According to CCSD(T)//ωB97X-D3(BJ), the gas-phase DI channel e⁻ + CoBr3 → 2e⁻ + CoBr2⁺ + Br (remark: not checked against measurements; some of this molecule's thresholds have a large triples correction; a ground state's spin is unsure) has a thermochemical threshold at 0 K of 11.53 eV.
At the r²SCAN+rVV10//rev-vdW-DF2 level, the reaction C2H4* → CH2CH* + H* on Ir(111) precovered with 3.9 C per nm² (1.03 nm² cell) (remark: the same calculation in rev-vdW-DF2 missed its lab check on clean surfaces' barriers; the search may have missed a lower arrangement of the layer) shows an activation energy from the adsorbed reactant of 0.38 eV and a ΔE_TS relative to the clean surface (gas-phase reference for both) of 0.43 eV.
At the r²SCAN+rVV10 level, the reaction SiH3CH3(g) + H* → SiH2CH3* + H2(g) (exchange with a surface group; the two bonds swap partners) at a surface Ge atom next to Si on H-terminated Si(001)-(2×1) (2.36 nm² cell) (remark: its k-points omit Γ, so the gap may be too wide) shows a calculated thin-slab band gap with surface states for the starting surface of 1.98 eV, a calculated thin-slab band gap including surface states at the transition state of 1.35 eV and a calculated thin-slab band gap including surface states after the reaction and removal of any gaseous product of 1.98 eV.
At the ωB97M-V/SMD//B3LYP-D4 with no outer waters and a literature proton hydration energy level, the aqueous half-reaction [Ru(NH3)6]³⁺ + e⁻ ⇌ [Ru(NH3)6]²⁺ (remark: this method missed its lab check; the method's mean absolute error on like measurements is 0.49 V) shows a standard half-cell reduction potential versus SHE of 0.40 V.
According to ωB97X-D3(BJ), the transition state for the gas-phase protolysis reaction SiH(CH3)3 + HCl → SiCl(CH3)3 + H2 (singlet path) has an imag. freq. (abs. value) of 642 cm⁻¹, a Si–H distance for the extra bond between the two reactants of 1.85 Å, an order of the additional silicon-hydrogen bond between the two reacting species from Mayer analysis of 0.20 and a q_Hirshfeld (first reactant fragment) of 0.28 e.
According to r²SCAN, an O atom (neighbours Zn at 1.89 Å (which has 4 O), In at 2.07 Å (3 O), In at 2.15 Å (5 O); 2.95 Å from the defect) at an O vacancy holding one H (charge 0; as H on metal; the missing O was bonded to 2 In, 1 Ga and 1 Zn; nearest metals Zn at 2.0 Å, Ga at 2.2 Å, In at 2.6 Å, In at 2.9 Å and Ga at 3.2 Å) in low-density a-InGaZnO4 (ρ = 4.75 g/cm³) (remark: not checked against measurements; a learned potential made the glass; this form is never the stable one in HSE06) has an isotropic component of the ¹⁷O hyperfine tensor of -65.0 MHz, a principal value of A(¹⁷O) with the smallest magnitude of -49.2 MHz, a principal ¹⁷O hyperfine coupling constant of intermediate magnitude of -50.0 MHz and a ¹⁷O hyperfine coupling A_zz (largest-magnitude principal value) of -95.8 MHz.
At the RPBE//r²SCAN+rVV10 level, an inhibitor layer of butylphosphonic acid (bound by BuPO3H2 → PC4H10O3* + ½ H2) on clean Co(0001) (1.47 nm² cell) (remark: r2SCAN+rVV10 missed its lab check on layers' densities and losses) shows a saturation coverage, until sites run out or further molecules gain over 1.4 eV less than the first of 4.8 molecules per nm².
At the HSE06 (relaxed in HSE06) level, N on O's site in amorphous In-Ga oxide (In:Ga = 1:5) (at an O site originally bonded to Ga at 1.84 Å, Ga at 1.90 Å, Ga at 1.98 Å) (remark: a learned potential made the glass; not checked against measurements, and a related check on crystals missed; the RPA puts such levels lower in energy; one site in one model; includes a lasting rearrangement of the glass) shows a (+/-) thermodynamic transition level below the conduction band edge of 1.04 eV.